Calculated properties

compound, symmetry, case, method, volume [Å³ per atom]
ZnAg2SiSSe3, Cc, -, PET-OMAD-S (machine-learned potential), 22.6
LaCa3Se4, Cmmm, -2.25% [010] uniaxial strain, r2SCAN, 26.3